First-principles data

HISS run on In7AlAs5Sb3 [Pm], neutral In-on-As antisite defect (site 3 of 5), supercell size: 32 atoms (remark: doubtful: the moment doesn't fit the electron count, so bands are partly filled on this k-mesh) finished: calculated energy of the lowest unoccupied state relative to the highest occupied state = 0.000 eV, total spin magnetic moment of the cell = 1.25 Bohr magnetons, largest atomic spin magnetic moment = 0.200 Bohr magnetons